Task: estimate the r²SCAN result for NbW2Re4 [I4mm].
Answer: atomic volume 16 A^3/atom

Task: estimate the PBEsol+SOC result for NiCo2 [Fd-3m] (on the lattice of RhCo2).
Answer: DOS near E_F (about ±0.2 eV) 1.477 states/eV per atom, highest spin moment of any atom 1.750 Bohr magnetons and maximum magnitude of the site-projected orbital moment 0.072 Bohr magnetons

Task: estimate the GLLB-SC result for InO [P41212, No. 92].
Answer: hole eff. mass (directional harmonic avg.) 4.706 m0

Task: estimate the r²SCAN result for RhCo2Ni [Pmm2, No. 25] ((001) biaxial strain, ε_∥ = +1.5%, ε_⊥ = 0).
Answer: total magnetic moment per atom 1.4 Bohr magnetons per atom